Calculations on KRbCs$_{2}$Cl$_{4}$ (P2/m, monoclinic) with optPBE-vdW yield an electron band mass of 0.43 mₑ.
With LDA, we obtain for Si2SeS2 (Cc) an electron band mass of 1.28 mₑ.